Interstitial Be in Ni2N in P4/mmm was studied in r2SCAN, where its binding energy for single-Be insertion equals -0.85 eV, its effective volume of one added beryllium atom equals 5.6 Å^3 and its Δμ_tot of the cell upon incorporation of a single Be atom equals 0.00 Bohr magnetons.
Be at an interstitial site in Zr4N3 in C2/m was studied in r2SCAN, where its binding energy for single-Be insertion equals -1.12 eV, its effective volume of one added beryllium atom equals 8.3 Å^3 and its Δμ_tot of the cell upon incorporation of a single Be atom equals 0.00 Bohr magnetons.
Interstitial Be in Ti3SiN in Cmcm was studied in r2SCAN, where its binding energy for single-Be insertion equals -3.07 eV, its effective volume of one added beryllium atom equals 9.2 Å^3 and its Δμ_tot of the cell upon incorporation of a single Be atom equals 0.00 Bohr magnetons.
Interstitial Be in Na2SrMnV2O8 in P21/c was studied in r²SCAN+U, where its binding energy for single-Be insertion equals 0.49 eV, its effective volume of one added beryllium atom equals 7.5 Å^3 and its Δμ_tot of the cell upon incorporation of a single Be atom equals 2 Bohr magnetons.